First-principles data

DFT (r2SCAN) predicts that Ir3LuB in No. 187 has a net magnetic moment of 0.0 μB per atom.
DFT-PBE predicts that CrAgCs2S4 in No. 82 has a net magnetic moment of 0.1 μB per atom.
DFT (r2SCAN) predicts that NiLi2Si in No. 216 has a net magnetic moment of 0.0 μB per atom.
r2SCAN+rVV10 predicts that Be4YKN4 in No. 124 has a net magnetic moment of 0.0 μB per atom.